Within r2SCAN+rVV10, Cd2ZnTeSe2 (P3m1) is found to have a volume per atom of 28 Å³ per atom.
Within r²SCAN, Ti3C2As (P63/mmc) is found to have a bulk modulus B0 of 203 GPa.
Rb2BiInS4 (P2/c) was studied in HSE, where its calculated bandgap energy equals 2.6 eV.
The (001) surface of CuAu-ordered CuAlSe2 was studied in r2SCAN+rVV10, where its E_vac − E_VBM equals 4.8 eV.
Within r²SCAN, Y17Zr2N21 (P4/mmm) is found to have a density of 5.62 g/cm³, an energy above the convex hull of competing phases of 51 meV per atom, an energy of cohesion of 6.38 eV atom⁻¹ and a total DOS at the Fermi energy of 0.12 per eV per atom.
Within r²SCAN, Mg2Zr3Sn3N (P63/mcm) is found to have a ΔHf of -0.7 eV atom⁻¹.
Within GGA-PBEsol, ε-Cu3Sb is found to have a shear elastic modulus of 26 GPa and a modulus of elasticity of 74 GPa.
Within DD-r2SCANH with spin-orbit coupling, Ag3TaTe4 (P-43m) is found to have a DD-r²SCANH direct–fundamental gap difference Eg,dir − Eg of 0.48 eV.
The (0001) surface of Y3Zr2Sn3 (P63/mcm) was studied in r²SCAN (remark: on (0001), C next to Zr, H to Y and Zr), where its r2SCAN dissociative adsorption energy of CH4 (adjacent fragments) equals -0.76 eV.
The (103) surface of ordered Hg0.25Zn0.75Te (I-42m) was studied in r2SCAN+rVV10, where its surface energy σ equals 0.5 J/m^2.
Experimentally, Bi2Ti4O11 (C2/c) has a density of 6.1 g/cm³ (single crystal, pycnometric). α-Bi2Ti4O11 was studied in r²SCAN, where its density equals 6.24 g/cm³, its energy above the convex hull of competing phases equals -5 meV per atom and its energy of cohesion equals 5.96 eV atom⁻¹.
Rh3Pd4As10P4 (P21/c) was studied in r²SCAN, where its ΔHf equals -0.5 eV atom⁻¹.
Within the RPA on parting layers (on PBEsol's orbitals, with r2SCAN+rVV10's spacing and relaxation), NaSiO(OH)3 (R-3) is found to have a RPA interlayer binding energy of 144.5 meV/Å^2.
Ir2PbSn3Ge2 (P21/c) was studied in r²SCAN, where its volume per atom equals 22 Å³ per atom.
BeInSiN3 (Cc) was studied in r²SCAN, where its volume per atom equals 10 Å³ per atom.
CdZn3As2Cl2 (Pmc21) was studied in r2SCAN+rVV10, where its volume per atom equals 23 Å³ per atom.
Within r²SCAN, Mo13Sb2 (I4/mmm) is found to have a bulk modulus B0 of 131 GPa.
The (110) surface of Mg2MnNi2Cu (Cmcm) was studied in r²SCAN, where its workfunction equals 3.9 eV.
Ca8Cr7NbO32 (I222) was studied in r2SCAN+U, where its volume per atom equals 14 Å³ per atom.
The (010) surface of CsCaNdTe3 (Pmmn) was studied in r2SCAN+rVV10 (remark: about 2.3 eV more on a face of like energy; 4f levels left out), where its ionisation potential from a semi-local functional equals 1.98 eV and its semilocal electron affinity χ = E_vac − EC equals 0.49 eV.
Within r2SCAN+rVV10, the (103) surface of MgAl2Te4 (I-42m) is found to have a surface energy σ of 0.5 J/m^2.
Sn3Ta7O20 (Cc) was studied in r²SCAN, where its volume per atom equals 13 Å³ per atom.
CrNbO4 (I41md) was studied in HSE (remark: the magnetic order is undecided), where its largest atomic magnetic moment equals 2.44 μB, its magnetization equals 0.00 T and its energy of the lowest non-ferromagnetic order relative to the ferromagnetic state equals -1 meV per magnetic atom.
Within r2SCAN+rVV10, Tl2Ba5F12 (R-3m) is found to have a magnetization M of 0.0 μB/atom.